According to r²SCAN+rVV10//rev-vdW-DF2, an adlayer of AlF on Al-terminated Ni2Al3(10-11) (1.21 nm² cell) (remark: not checked against measurements) has a mean energy of adsorption per adsorbed species at 0.8 nm⁻² (more negative = stronger binding, zero = unbound) of -2.42 eV, a mean energy of adsorption per adsorbed species at 8.3 nm⁻² (more negative = stronger binding, zero = unbound) of -2.46 eV, a mean energy of adsorption per adsorbed species at 10.8 nm⁻² (more negative = stronger binding, zero = unbound) of -2.46 eV, a mean energy of adsorption per adsorbed species at 11.6 nm⁻² (more negative = stronger binding, zero = unbound) of -2.44 eV and a mean energy of adsorption per adsorbed species at 12.4 nm⁻² (more negative = stronger binding, zero = unbound) of -2.37 eV. At the RPBE//rev-vdW-DF2 level, CO overlayer on RuAl(110) with both Al and Ru exposed (slab cell with a surface area of 1.01 nm²) (remark: not checked against measurements; a forced packing, past saturation) shows a mean energy of adsorption per adsorbed species at 13.8 nm⁻² (more negative = stronger binding, zero = unbound) of -0.85 eV and a mean energy of adsorption per adsorbed species at 15.8 nm⁻² (more negative = stronger binding, zero = unbound) of -0.41 eV.